SCAN+rVV10 gives tetragonal Hg2ZrSb [I-4m2] an electronic density of states near the Fermi level (within about 0.2 eV) of 0.470 states/eV per atom and an average electron speed at the Fermi level of 4.850 10⁵ m/s.